Calculations on a surface Ga atom (bonded to 4 O, and to F of the adsorbate; 2.2 Å below the adsorbate-free surface's top heavy atom) beside intact adsorbed SiF4 on bare amorphous InGaZnO4 (coverage 0.86 per nm²) with r2SCAN on r2SCAN+rVV10 geometries (remark: one small patch, and a learned potential made the glass) yield a Bader charge on Ga in the ground state of 1.97 e and a Ga Bader charge (core-hole state, incl. hole charge) of 2.36 e.
With LAK + Landauer transport, we obtain for Cl-decorated Σ3 (112)[1-10] coherent twin boundary of bcc Mo (sitting substitutionally on Mo positions, solute excess counted as 2.74 solute atoms per nm²) (remark: the same calculation in r2SCAN missed its lab check on pure metals' clean boundaries) a segregation-induced change in GB specific resistance of 0.294 fΩ m², an ASR (area-specific resistance) of 0.960 fΩ m², a ⟨R⟩, average electron reflection probability of 52.6 % and an area-normalised Landauer conductance, G/A of 0.5474 ×10¹⁵ S/m².
Calculations on a Si atom (bonded to 1 H at 1.47 Å, 2 O at 1.62 to 1.63 Å and 1 Si at 2.34 Å; 1.4 Å into the amorphous SiO2 from the interface) in a stack of SiO2-covered Si(110) with HSE06 (remark: one small model of the interface) yield a q_IAO(Si) in the ground state of 1.20 e.
Calculations on the reaction RuCl2(CO)3* + AlH2* → RuCl(CO)3* + AlH2Cl* on Ru(0001) with rev-vdW-DF2 (remark: the barrier may be too low, as DFT didn't follow the whole path) yield a stretched Ru-Cl bond length in the TS geometry (bond breaking) of 3.44 Å, a forming Cl-Al bond distance at the TS of 2.59 Å, an imaginary frequency of the transition state (magnitude, rigid slab) of 97 cm-1, a net Bader charge of the adsorbate at the transition state of -0.41 e and a ZPE(TS) − ZPE(reactant state) of -0.01 eV.
With LC-ωPBE-D3(BJ)/SMD//B3LYP-D4, we obtain for the aqueous Si(OH)3-CH2SiH3 + HF reaction (Si-C cleavage, SiC or SiCO cluster model) (3 additional explicit waters, etchant concentration 1 mol/L, direct mechanism with no adduct formation, alternative to the lowest-energy path located) (remark: this method missed its lab check) a Δ‡G at 25 °C (greatest increase from the reactants or any preceding local minimum) of 172.2 kJ/mol.
With PBE0-D3(BJ)//ωB97X-D3(BJ), we obtain for the gas-phase ion-pair formation e⁻ + IrCp(C2H4) → Ir(C2H4)⁺ + Cp⁻ + e⁻ (remark: not checked against measurements) a thermochemical onset at 0 K of 9.63 eV.
Calculations on the transition structure for the gas-phase conversion of HfCl4 and Si(OH)(OSiH3)3 into Hf(OH)Cl3 and SiCl(OSiH3)3 (singlet path; second reactant: a molecular model of a lone silanol; surface modeled: silica) with ωB97X-D3(BJ) (remark: another of the model's groups binds in the highest saddle, which may lie too low) yield a forming Si–Cl bond length of 2.16 Å and a MBO(Si···Cl) for the bond being formed of 0.85.
With PBEsol, we obtain for the band of the symmetric C-H stretch of CH3 bonded to Si (3 modes per cell) at the reacting site after the step O-H* + SiMe3(OEt) → O-SiMe3* + EtOH on a-SiO2 (4.1 OH/nm²) (1.5 nm² supercell) (remark: one small patch, and a learned potential made the glass; the product may have lower forms) a mean bond distance of the stretching bonds of 1.104 Å.
Calculations on Zn/W co-substituted wurtzite GaN with cation-site fractions of 6.25% Zn and 2.08% W (fully relaxed, single Ga44Zn3WN48 SQS) with r2SCAN+rVV10 (remark: this method missed its lab check) yield an electronic dielectric constant in the basal plane of 5.60 and an ε∞ (E ∥ c) of 5.82.
With PBEsol ΔSCF on r2SCAN+rVV10 geometries, we obtain for an O atom (bonded to C and Si, and to Si of the surface) of intact adsorbed SiMe3(OMe) on clean Si(100)-p(2×2) surface with asymmetric dimers (adsorbate coverage of 0.85 per nm²) (remark: its lab check passed, but had no case like this; at best metastable, as a reacted form is lower) an E_B(O 1s) (adsorbate-free surface E_vac = 0, calibrated to one experimental line) of 538.85 eV.
Calculations on a Mo atom (in F4Mo; bonded to 4 F, and to 3 O of the surface) of the adsorbed product of the step O-H* + O-MoF5* → (O)2MoF4* + HF (earlier: MoF6 binds at O-H and loses F as HF) on hydroxylated α-Al2O3(0001) surface with 15.3 bridging OH groups per nm² (adsorbate coverage of 0.73 per nm²) with r2SCAN on r2SCAN+rVV10 geometries (remark: the product may have lower forms) yield a Bader charge on Mo in the ground state of 3.01 e.
With r2SCAN+rVV10, we obtain for one He atom in AlN in the amorphous state (at rest in the lowest-energy site of one cell, centered 2.47 Å from the nearest atom of the pristine glass, shortest contact He–Al 2.49 Å) (remark: a learned potential made the glass) a harmonic wavenumber ν̃ of the highest-frequency guest mode in a rigid glass matrix of 340 cm-1, an ω_harm of the guest (2nd highest mode, fixed host) of 300 cm-1 and a 3rd highest harmonic vibrational wavenumber of the guest in the rigid glass of 210 cm-1.
With PBE0-D3(BJ)//ωB97X-D3(BJ), we obtain for the gas-phase dissociative ionization e⁻ + SnH(NMe2)2 → Sn(NMe2)2⁺ + H + 2 e⁻ (remark: not checked against measurements) a thermochemical onset at 0 K of 8.15 eV.
With ωB97M-V//ωB97X-D3(BJ), we obtain for gaseous TaF4(OiPr) (name: tetrafluoro(isopropoxo)tantalum) a Ta 5d character of the added electron's orbital in the geometry-optimised anion of 64 %, a Ta 6s character of the added electron's orbital in the geometry-optimised anion of 14 %, a F 2p character of the added electron's orbital in the geometry-optimised anion of 9 %, a share of the attached electron's orbital in the relaxed anion not accounted for by the isolated atoms' occupied shells of 7 % and a r_rms of the extra electron's orbital in the relaxed anion of 1.6 Å.
With r2SCAN+rVV10, we obtain for SiH2I2 on an a-Si3N4 slab with 4.3 NH2 and 4.3 NH per nm² (coverage 0.86 × 10¹⁴ cm⁻², molecular state) (remark: partly dissociated, with a bond stretched by over 18%; one small patch, and a learned potential made the glass; the surface is metastable, as it has a lower form) a d_min(Si_ads-N_surf) of 1.88 Å, a shortest N-H···I hydrogen bond length, from surface H to acceptor I of 2.70 Å, a largest change in I-Si bond length on adsorption of 0.508 Å and a largest change in Si-H bond length on adsorption of -0.006 Å.
Calculations on the first intermediate in the aqueous cleavage of the Si-Si bond of Si(OH)F2-SiH3 (a cluster model of silicon) by F⁻ (3 further explicit waters, etchant at 1 mol/L, associative path; at this point: adduct) with ωB97M-V/SMD//B3LYP-D4 yield a Wiberg bond index of the Si–Si bond to the leaving group of 0.88, a charge of the central Si in Knizia's intrinsic atomic orbital scheme of 1.65 e and an IAO-derived partial atomic charge on the Si being displaced of 0.25 e.